Mg2HfZrRh2Ga2 (P-4m2) by WC (remark: doubtful: it includes the strain energy of another functional's geometry) → mixing energy relative to MgHfRhGa and MgZrRhGa in the F-43m structure -0.146 meV per atom